Compound	Symmetry	Theory	Formation enthalpy [eV/atom]
YCrPoO6	P-31c	r²SCAN	-2.12
Rb2MgPa2Te6	C2/m	r²SCAN+rVV10	-1.14
La2CS	R-3m	r²SCAN	-1.31
NaTi2N3	Cmcm	r²SCAN	-1.43
Zr3Co2Si7	P2/m	r²SCAN	-0.60
Pd2Cu2Au7	Immm	r²SCAN	-0.01
Co3P6O20	C2221	r²SCAN+U	-1.99
PbB2Br8	C2/c	r²SCAN+rVV10	-0.67
SrPd4Ga8	I4/mmm	r²SCAN	-0.51
BaMg7Ag5	Imm2	r²SCAN	-0.14
Ti5Si	Cmmm	r²SCAN	-0.28
Na2CeSc2Se6	C2/m	r²SCAN+rVV10	-1.81
RaInIO6	P312	r²SCAN	-1.49
C16H13BrO2	P21	r²SCAN+rVV10	-0.11
Pd6Al2B	Fm-3m	r²SCAN	-0.58
Nb6VRh	Pm-3	r²SCAN	-0.14
Mn5GeSi2	Amm2	r²SCAN	-0.31
Fe2Al	I41/amd	r²SCAN	-0.18
C15H11N5O	P-1	r²SCAN+rVV10	0.08
Tl2RuF6	C2/m	r²SCAN	-2.07
Sn2AsS	R-3m	r²SCAN	-0.18
RbBe2P3O10	C2/c	r²SCAN	-2.62
KNaNbF6	C2/c	r²SCAN	-3.21
Er2Rh3Ge5	C2/c	r²SCAN	-0.81